Formula; Space group; Case; Functional; Remark; Result
perovskite BaZrO3 with 1 Sc for Zr and 1 interstitial H in 8 formula units; -; lowest arrangement found, stress-free, space group Pm, pseudocubic axes a ≤ b ≤ c; PBEsol on r²SCAN+rVV10 geometries; this method missed its lab check; "optical permittivity along a 4.88; optical permittivity along b 4.81; optical permittivity along c 4.91"
hexafluoroacetylacetone (enol) adsorbed on GaN(0001), with OH on three in four of the top Ga atoms and H2O on the rest; -; coverage 0.95 per nm², reacted: split into C5HO2F6 (unbound) and H (on O), 1 O-H bond opened; r²SCAN+rVV10; "not checked against measurements; the slab has an unscreened polarization field; the surface is metastable, as it has a lower form; other products may be lower"; reactive adsorption energy from the gas (negative if exothermic) -1.02 eV
Ge; Fd-3m; O interstitial at the perfect screw (0°) dislocation, Burgers vector 1/2⟨110⟩, line along ⟨110⟩, core structure: glide set, reconstructed with a double period, one defect per 16.1 Å of line; dielectric-dependent r²SCAN hybrid on r²SCAN geometries; "the same calculation in r2SCAN missed its lab check in Si; an electronic state is unsure"; binding energy to the dislocation (positive if they attract, charge 0) 1.31 eV
bare anatase TiO2(101); -; "C atom (bonded to 2 H and 2 C; one of 2 alike) of intact adsorbed BuSH, coverage 0.86 per nm²"; HSE06 ΔSCF on r²SCAN+rVV10 geometries; not checked against measurements; core-level C 1s binding-energy shift (relative to C bonded to 2 H and 2 C in gaseous BuSH, the lower in binding energy of 2 such) -0.41 eV
AlF3; -; recoiling F atom, α-AlF3 structure, bonded to 2 Al, 176-atom cell at 0 K, kicked about 3° off [11-20], 39° from pointing at a bonded neighbour, on a line that passes 0.2 Å from the F atom 4.8 Å ahead, one trajectory after a recoil of 22.6 eV; HSE06 on r²SCAN geometries; not checked against measurements; energy stored in the relaxed damage 5.58 eV
(2×1) Si0.5Ge0.5(100) with one fluorine atom chemisorbed on each atom of the surface dimers; -; etch step H(g) → H (on the site's neighbour Si), with the surface's Ge-Si parted (the first reaction of H• near the Si-Si back bond of (*GeF)(*Si)2SiF), near the site: one Si that starts bonded to Si at 2.35, Ge at 2.40, Ge at 2.40 and Ge at 2.40 Å, 1.22 nm² cell; r²SCAN+rVV10; one random arrangement of the alloy; change in the cell's outward dipole (with the products adsorbed, from the surface before the step) -0.05 e Å
amorphous gallium-zinc oxide (1:1 Ga:Zn); -; "O atom (bonded to 1 Ga and 2 Zn; 2.78 Å from the defect) at an O vacancy holding two H (charge +2; as one H on metal and a hydroxyl; the missing O was bonded to 1 Ga and 2 Zn; nearest metals Ga at 1.7 Å, Zn at 2.1 Å, Zn at 2.1 Å, Zn at 2.9 Å and Zn at 3.8 Å)"; r2SCAN meta-GGA; "such values missed their lab check; a learned potential made the glass"; "quadrupole coupling C_Q of ¹⁷O 5.31 MHz; field-gradient asymmetry η 0.38"
migration of the F atom deeper into Mo at its (111) surface; -; 5.8 at./nm² of adsorbed F (3 per simulation cell), weakest-bound atom migrating from the shallower (≤ 2.15 Å) to the deeper (2.15–4.3 Å) subsurface region, most stable site in each, others as surface spectators; BEEF-vdW + harmonic transition-state theory on rescaled rev-vdW-DF2 geometries and vibrations; not checked against measurements; "log10 of the rate constant in s⁻¹ (200 °C) 9.1; log10 of the rate constant in s⁻¹ (300 °C) 9.7; log10 of the rate constant in s⁻¹ (400 °C) 10.1"
α-quartz GeO2; -; missing germanium atom (v_Ge), total spin moment of 1 μB in the -1 charge state and 0 μB in the -2 charge state, with a metastable structure in the -1 charge state; DD-r²SCAN; one charge is never the lowest (negative U); "transition level above valence band (-1/-2) 4.91 eV; transition level below conduction band (-1/-2) 2.91 eV"
GaSb; F-43m; Ga-site Si in the core of the 90° Ga-core Shockley partial, Burgers vector 1/6⟨112⟩, line along ⟨110⟩, glide plane (111), core structure: glide set, with the double-period reconstruction, one defect per 17.3 Å of line; r2SCAN meta-GGA; -; "distance from Si to its nearest atom (in the bulk, charge +1) 2.63 Å; Löwdin charge of Si (in the bulk, charge +1) 0.02 e"
amorphous In-Ga-Zn-O (In:Ga:Zn = 2:3:1); -; "O atom (bonded to 2 In and 1 Ga; 3.50 Å from the defect) at an O vacancy (charge 0; the missing O was bonded to 1 In, 1 Ga and 1 Zn; nearest metals In at 1.8 Å, Ga at 2.0 Å, Zn at 2.2 Å, In at 3.3 Å and In at 3.5 Å)"; r2SCAN meta-GGA; "such values missed their lab check; a learned potential made the glass; includes a lasting rearrangement of the glass"; "quadrupole coupling C_Q of ¹⁷O 3.76 MHz; field-gradient asymmetry η 0.41"
Al(CH3)2Cl* → Al(CH3)2* + Cl* on Al/Cu-terminated θ-CuAl2(101); -; -; r²SCAN+rVV10//rev-vdW-DF2; "the same calculation in rev-vdW-DF2 missed its lab check; the top lies below the separated reactants or products"; "activation barrier from the adsorbed reactant 0.03 eV; energy of the transition state relative to the gas-phase reactant -1.45 eV"